Calculated properties

Crystal; Symmetry; Functional; Average vibrational frequency of the magnesium atoms [cm-1]; Average vibrational frequency of the sulfur atoms [cm-1]; Average vibrational frequency of the oxygen atoms [cm-1]
MgO4S; Pnma; r2SCAN; 287; 705; 534